* amorphous InGaZnO4 surface with OH at an areal density of 6.9 nm⁻², surface Zn atom (bonded to 4 O; 2.6 Å below the adsorbate-free surface's top heavy atom) beside intact adsorbed ZrCl4, θ = 0.86 nm⁻²: r2SCAN+rVV10 (remark: one small patch, and a learned potential made the glass; the surface is metastable, as it has a lower form; a bond of the surface opens) shortest bond length Zn-O 1.89 Å, longest bond length Zn-O 2.01 Å